r2SCAN on r2SCAN+rVV10 geometries predicts that zirconium-doped 2H-MoS2 (P63/mmc) at a doping concentration of 2.3×10²¹ cm⁻³ (12.5% of Mo sites) (layered bulk, neutral dopants in a periodic supercell, undoped r2SCAN+rVV10 lattice parameters, without SOC) (remark: not checked against measurements) has an energy of the K conduction valley above the CBM, undoped host of 0.064 eV.